Calculated properties

Calculations on orthorhombic magnesium sulfate (Cmcm) (under 2.5 GPa pressure) with PBEsol yield a shear modulus (Hill average) of 55.69 GPa, a Young's modulus (Hill average) of 136.7 GPa, a Poisson's ratio (Hill average) of 0.227, a longitudinal speed of sound in a polycrystal of 7.140 km/s and a transverse speed of sound in a polycrystal of 4.242 km/s.